Calculated properties

compound  space group  system  functional  remark  result
cristobalite-like GeSe2  #122  W at an interstitial site  DD-RSH-CAM  -  d_NN(W–Se) at q = -4 2.44 Å
α-Al2O3  #167  S substitutional on O, charge +1, spin 1/2, about C2 symmetry, nucleus: Al with 6 O at 1.84 to 2.06 Å, 4.74 Å from the atom with the most spin, mean of 2 alike  HSE  this charge is never the stable one; the isotropic part lacks core polarization  principal ²⁷Al hyperfine coupling of smallest magnitude 1.02 MHz; intermediate-magnitude principal value of the ²⁷Al hyperfine tensor 1.04 MHz; aluminum-27 A-tensor principal value with the largest magnitude 4.20 MHz
HfZrO4  Pc  Ga on Hf's site next to Ta on Hf's site, polar orthorhombic phase, Hf and Zr in alternate (001) planes, charge +1, spin 1/2, about C1 symmetry, nucleus: O with 1 Hf at 2.03 Å, 1 Ga at 2.04 Å and 1 Zr at 2.16 Å, 2.53 Å from the atom with the most spin  HSE  a lower, rearranged state exists  ¹⁷O principal hyperfine coupling constant (smallest in magnitude) -0.90 MHz; intermediate-magnitude principal value of the ¹⁷O hyperfine tensor -1.24 MHz; ¹⁷O HFC principal value A_ii (greatest in magnitude) -50.8 MHz; core contribution to the ¹⁷O Fermi contact term 13.9 MHz
the aqueous cleavage of the Ge-N bond of GeF3-NH2 (a cluster model of the oxidised surface of a nitride of Ge) by HF with H3O⁺  -  3 further explicit waters, etchant at 1 mol/L, its parts already together, an alternative to the lowest path found, associative path  PBE0-D3(BJ)/SMD//B3LYP-D4  this method missed its lab check; rough, as a constrained structure stands in for a saddle  Gibbs free energy of activation ΔG‡ at 25 °C for the greatest climb from the reactants or any previously reached minimum 98.4 kJ mol⁻¹
monoclinic HfO2(001) surface after amination, with 3.8 bridging NH2 per nm² and 3.8 bridging OH per nm²  -  band of the antisymmetric N-H stretch of NH2 bonded to two Hf (2 modes per cell) at the reacting site before the step N-H* + MoO2Cl2 → N-MoO2Cl* + HCl, cell covering 1.1 square nanometres  r2SCAN+rVV10  not checked against measurements  IR intensity per cell with the field normal to the surface 2.5 km/mol
amorphous InZnO_x (In/Zn = 2/1)  -  O atom (of a hydroxyl; neighbours In at 2.25 Å (which has 5 O), In at 2.29 Å (6 O), In at 2.32 Å (6 O); H at 0.971 Å; 0.97 Å from the defect) at interstitial H (charge +1; as a hydroxyl; nearest metals Zn at 2.4 Å, In at 2.6 Å, Zn at 2.8 Å, In at 2.9 Å and In at 2.9 Å)  r2SCAN with a full core hole  such values missed their lab check; a learned potential made the glass  shift in the O K-edge absorption threshold with respect to the same atom without the defect 2.20 eV; shift in the center of gravity of the O K-edge absorption relative to the same atom without the defect 1.22 eV
amorphous InGaO_x (In/Ga = 1/1)  -  O atom (neighbours Ga at 1.88 Å (which has 4 O), In at 2.08 Å (4 O), In at 2.13 Å (4 O); 2.35 Å from the defect) at an O vacancy (charge 0; the missing O was bonded to 3 In and 1 Ga; nearest metals In at 1.6 Å, In at 2.0 Å, Ga at 2.4 Å, In at 2.4 Å and In at 3.7 Å)  r2SCAN with half a core hole  such values missed their lab check; a learned potential made the glass  shift in the O K-edge absorption threshold with respect to the same atom without the defect -0.34 eV; shift in the center of gravity of the O K-edge absorption relative to the same atom without the defect -0.36 eV
diamond cubic Si  #227  Sn–Pt complex (Sn_Si–Pt_Si), most stable configuration of each charge state  HSE  -  minimum eigenvalue of the elastic dipole tensor P(q = +1), electron chemical potential at the VBM (positive for a defect that expands the host) 2.6 eV; middle principal elastic dipole moment at charge +1, Fermi level at VBM (sign convention: positive expands the crystal) 4.0 eV; largest elastic dipole eigenvalue at charge +1, Fermi energy at the valence-band maximum (positive if the lattice expands) 12.3 eV
gas-phase reaction Sc(OMe)3 + NH3 → Sc(NH2)(OMe)2 + MeOH  -  -  PBE0-D3(BJ)  not checked against measurements; the saddle lies below the separated products; the reactants first form a complex; the barrier from the reactants' complex may be much higher  activation entropy at 298 K and 1 bar for a single step, relative to separated reactants -150 J/(mol K)
substitutional carbon (C_O) with additional hydrogen near the a-SiO2/a-InGaZnO4 heterointerface  -  6.4 Å into the a-InGaZnO4 from interface 2  r²SCAN  one site in one model; includes a wider rearrangement of the stack; an unsure charge correction; its depth differs with its charge; not checked against measurements  energy to release H to an interstitial site 6.0 Å into amorphous InGaZnO4, Fermi level at the VBM of amorphous InGaZnO4 -0.22 eV; binding energy (positive if bound) relative to interstitial H 6.0 Å into the amorphous InGaZnO4, Fermi level at mid-gap of amorphous InGaZnO4 -0.22 eV; E_b(H) referenced to H interstitial 6.0 Å inside a-InGaZnO4, bound > 0, E_F = E_C of a-InGaZnO4 0.30 eV
amorphous InGaO_x (In/Ga = 2/1)  -  O atom (neighbours Ga at 1.93 Å (which has 4 O), In at 2.11 Å (5 O), In at 2.23 Å (5 O), In at 2.31 Å (6 O); 2.26 Å from the defect) at an O vacancy holding one H (charge +1; as H on metal; the missing O was bonded to 4 In; nearest metals In at 2.1 Å, In at 2.1 Å, In at 2.4 Å, In at 2.5 Å and Ga at 3.4 Å)  LAK ΔSCF on r2SCAN geometries  not checked against measurements; a learned potential made the glass; without the cell's charged background, about 0.2 eV higher per unit of positive charge  O 1s core-level shift (CLS) from the mean O binding energy in the pristine film 0.41 eV
AlN in the NaCl (B1) structure containing 8.33% magnesium and 8.33% tin on the metal sites  -  stress-free, Al40Mg4Sn4N48 SQS supercell, one configuration  r2SCAN+rVV10  -  effective number of nearest neighbors of Al 5.9; mean bond distance of Al to its bonded neighbours 2.037 Å; effective number of nearest neighbors of Sn 6.0; mean bond distance of Sn to its bonded neighbours 2.117 Å; effective number of nearest neighbors of Mg 5.9; mean bond distance of Mg to its bonded neighbours 2.128 Å
organosilicate glass (SiCOH) with one methyl group to three Si (modelled as Si30C10O55H30)  -  reaction Si-CH3 + HBr → Si-Br + CH4 of one molecule with one Si-CH3 bond, lowest found in a search over such bonds  r2SCAN+rVV10  this method missed its lab check on reaction energies; the glass is a bond-switching model  energy change on reaction (starting from the free gas and the empty glass, by-product lost to the gas phase, negative if energetically favoured) -1.01 eV
amorphous In-Zn oxide (In:Zn = 1:5)  -  O atom (of a hydroxyl; neighbours Zn at 1.98 Å (which has 4 O), Zn at 2.01 Å (5 O), Zn at 2.14 Å (5 O); H at 0.968 Å; 0.97 Å from the defect) at interstitial H (charge -1; as a hydroxyl; nearest metals Zn at 2.2 Å, Zn at 2.3 Å, Zn at 2.4 Å, Zn at 2.4 Å and Zn at 2.5 Å)  r²SCAN  not checked against measurements; a learned potential made the glass; metals trap two of the electrons, and in HSE06 such forms are almost never as stable as charge +1; includes a lasting rearrangement of the glass; without the cell's charged background, about 0.2 eV higher per unit of positive charge; with the core hole its sign may differ  initial-state O 1s core-level binding energy shift relative to the O average in the defect-free film 0.27 eV; defect-induced initial-state shift in the O 1s binding energy of the same atom 0.47 eV
bare NiSi(010), in the setting Pnma, whose b is the shortest axis  -  surface Ni atom (bonded to 6 Si, and to Nb of the adsorbate; 1.3 Å below the adsorbate-free surface's top heavy atom; one of 2 alike) beside reacted NbCl5 (split into Cl3Nb (on Ni and Si), Cl (on Si) and Cl (on Ni and Si)), coverage 0.89 per nm²  RPBE ΔSCF on r2SCAN+rVV10 geometries  its lab check passed, but had no case like this; the thin slab distorts; the surface is metastable, as it has a lower form; its calibration, in a metal, may not carry over; other products may be lower  Ni 2p3/2 binding energy (referenced to the Fermi level, calibrated to one measured line) 853.11 eV
clean Al(111)  -  C atom (in C11H10Co2O5; bonded to H, C and 2 Co) of the adsorbed product of the step CCTBA → CO* + C11H10Co2O5* (CCTBA dissociates at its Co-C bond), adsorbate coverage of 0.91 per nm²  RPBE ΔSCF on r2SCAN+rVV10 geometries  its lab check passed, but had no case like this; the product may have lower forms; a charge-transfer final state, so the main line may lie higher  C 1s binding energy (referenced to the Fermi level, calibrated to one measured line) 284.24 eV
lithium- and zirconium-codoped wurtzite GaN, with 8.33% and 16.7% of cation sites occupied, respectively  -  zero stress, single Ga36Zr8Li4N48 SQS, homogeneous polarization switching via the nonpolar h-BN-like phase  GGA-PBEsol  the same calculation in r2SCAN+rVV10 missed its lab check; real films switch at far lower fields  intrinsic switching field from the maximum slope of the energy path, forward 20.8 MV/cm; ideal coercive field from the steepest point of the switching energy profile, backward 22.6 MV/cm
amorphous multicomponent oxide with In, Ga and Zn cations in a mole ratio of 2:3:1  -  Ga atom (with a share of the trapped electrons; neighbours O at 1.93, 1.97, 2.04 and 2.25 Å; nearest metal Ga at 2.38 Å; 4.48 Å from the defect) at interstitial H (charge -1; as a hydroxyl; nearest metals Ga at 2.1 Å, Ga at 2.3 Å, In at 2.4 Å, Zn at 2.7 Å and Zn at 3.2 Å)  r²SCAN  a learned potential made the glass; the structure isn't a minimum in HSE06; metals trap two of the electrons, and in HSE06 such forms are almost never as stable as charge +1  increase in s-electron count within the atomic sphere relative to the same atom without the defect 0.09
Hf0.5Zr0.5O2:Ba (Pca2₁, 6.25% cation-site substitution, 3.12% of O sites vacant for charge balance)  -  biaxially strained (0%) (001) film, single Hf15Zr15Ba2O62 SQS, coherent polarization reversal, O-crossing path through Pbcm (cation planes traversed)  r2SCAN+rVV10  -  average anion displacement during polarization switching, measured against the cations 0.646 Å; effective charge of an anion over its travel -2.04 e
alpha-SnO  P4/nmm  vacancy of O, net spin 0 μB at charge +2 and 1 μB at charge +1  HSE  one charge is never the lowest (negative U)  mass-weighted lattice relaxation ΔQ between the +2 and +1 charge states 4.39 amu^½ Å; largest atomic displacement between the +2 and +1 charge states 0.23 Å
H3O⁺-assisted hydrolysis of Zn(OH)(H2O)2–SeH (a cluster mimicking ZnSe) at the Zn–Se bond in water  -  microsolvated by 3 additional H2O, c(etchant) = 1 mol/L, bond hydrolysis  LC-ωPBE-D3(BJ)/SMD//B3LYP-D4  this method missed its lab check; the change with temperature is unreliable; the metal has fewer neighbors than in many solids, so may react far more easily than its film; the metal may hold too few waters; ωB97M-V's barriers on metals are below measured ones  log₁₀(k_TST/s⁻¹) per bond (80 °C, [etchant] = 1 M) 5.3; log₁₀(k_TST/s⁻¹) per bond (160 °C, [etchant] = 1 M) 6.7
bare WC(0001), ending in W  -  ordered monolayer of the phosphonic acid C10H6F17O3P (R-PO(OH)2 → RPO3H* + ½ H2, R = 1H,1H,2H,2H-perfluorodecyl)  r2SCAN+rVV10 on rev-vdW-DF2 geometries  this kind of calculation missed its lab check  SAM packing density with the lowest energy per adsorbate (2.28 vs 2.73 vs 3.42) 3.42 molecules/nm²
H2O on the (211) surface of iridium precovered with 1.8 CH2CHCH2 species per nm²  -  1.09 nm² of surface per periodic cell  RPBE//rev-vdW-DF2  the same calculation in rev-vdW-DF2 missed its lab check on clean surfaces  E_ads (negative if bound) -0.05 eV; ΔE_ads relative to the clean surface (positive = weaker adsorption) 0.24 eV
the gas-phase ligand exchange TaHI4 + AlH3 → TaH2I3 + AlH2I  -  -  transition-state theory with Eckart tunneling on r2SCAN-D4//ωB97X-D3(BJ)  not checked against measurements; in ωB97M-V at 300 °C it's limited by collisions, so only an upper bound; overstated, as the saddle lies below the reactants  log10 of the bimolecular rate constant in cm³/(molecule·s) at 100 °C (high-pressure limit) -9.4; log10 of the bimolecular rate constant in cm³/(molecule·s) at 200 °C (high-pressure limit) -9.3; log10 of the bimolecular rate constant in cm³/(molecule·s) at 300 °C (high-pressure limit) -9.3; log10 of the bimolecular rate constant in cm³/(molecule·s) at 400 °C (high-pressure limit) -9.3